(111) face of silicon with one OH grafted onto each outermost silicon atom, band of the O-H stretch of OH bonded to Si (9 modes per cell), supercell cross-section 1.2 nm²; r2SCAN+rVV10 (remark: an idealized termination); d_avg of the bonds involved in the stretching mode 0.964 Å; bond-parallel Cartesian force constant k_∥ between the two bonded atoms 48.8 eV/Å²
β-Si3N4(0001) with 6.0 NH2 and 6.0 NH per nm², band of the antisymmetric N-H stretch of weakly hydrogen-bonded NH2 bonded to Hf and Si (one mode per cell) at the reacting site after the step N-HfCl3* + NH3 → N-HfCl2(NH2)* + HCl (earlier: HfCl4 binds at N-H and loses Cl as HCl), 1.5 nm² cell; rev-vdW-DF2 (remark: the product may have lower forms); d_avg of the bonds involved in the stretching mode 1.022 Å
Q³ α-cristobalite SiO2(101) surface (4.9 SiOH nm⁻²), band of the Mo-N stretch of N bonded to two C and Mo (mixed with the rock of CH3 bonded to C; skeletal bend at Mo bonded to three N and O; one mode per cell) at the reacting site after the step O-H* + Mo(NtBu)2(NMe2)2 → O-Mo(NtBu)2(NMe2)* + HNMe2, supercell cross-section 1.6 nm²; DFT-PBEsol (remark: the product may have lower forms); d_avg of the bonds involved in the stretching mode 1.935 Å
hydroxylated (0001) surface of α-Al2O3 at a bridging OH coverage of 15.3 nm⁻², band of the O-H stretch of hydrogen-bonded OH bonded to two Al (the 3rd highest in wavenumber of 3 such; one mode per cell) at the reacting site after the step O-H* + MoF6 → O-MoF5* + HF, supercell cross-section 1.4 nm²; rev-vdW-DF2 (remark: the product may have lower forms); d_avg of the bonds involved in the stretching mode 0.979 Å
AlN(10-10), with one NH2 on each top Al and one H on each top N, band of the symmetric Si-C stretch of CH3 bonded to Si (mixed with the wag of NH2 bonded to Al; one mode per cell) at the reacting site after the step N-H* + SiMe3(NMe2) → N-SiMe3* + HNMe2, 0.9 nm² cell; DFT-PBEsol (remark: the product may have lower forms); d_avg of the bonds involved in the stretching mode 1.884 Å
amorphous InGaZnO4 with 6.9 OH/nm², band of the O-H stretch of OH bonded to Ga and In (2 modes per cell), supercell cross-section 1.2 nm²; rev-vdW-DF2 (remark: one small patch, and a learned potential made the glass); d_avg of the bonds involved in the stretching mode 0.974 Å
hydroxylated (-111) surface of monoclinic HfO2 with 2.3 terminal OH/nm² and 2.3 bridging OH/nm², band of the O-H stretch of OH bonded to two Hf (one mode per cell) at the reacting site after the step OH* + EtSH → SEt* + H2O, supercell cross-section 1.3 nm²; r2SCAN+rVV10 (remark: the product may have lower forms); d_avg of the bonds involved in the stretching mode 0.963 Å; bond-parallel Cartesian force constant k_∥ between the two bonded atoms 48.9 eV/Å²